Computed values

Task: estimate the r²SCAN result for Ni2Bi3Te (C2/m).
Answer: absorption of a small sphere in water (400 to 700 nm) 13 μm²/μm³ and absorption of a small sphere in water (700 to 1350 nm) 4.6 μm²/μm³

Task: estimate the r²SCAN result for gamma-phase Ni$_{2}$Zn$_{11}$.
Answer: absorption of a small sphere in water (400 to 700 nm) 9.3 μm²/μm³ and absorption of a small sphere in water (700 to 1350 nm) 2.6 μm²/μm³